Computed values

- H2O2(a) → OOH(a) + H(a) on the Mo(110) surface with a preadsorbed oxygen density of 10.7 atoms/nm², 1.12 nm² surface supercell: optB88-vdW//rev-vdW-DF2 (remark: the same calculation in rev-vdW-DF2 missed its lab check on clean surfaces' barriers; the layer has a lower arrangement that the search missed; any barrier to entering the layer is left out; only an estimate, as no saddle converged) energy of the activated complex relative to the reactant in the gas phase 0.01 eV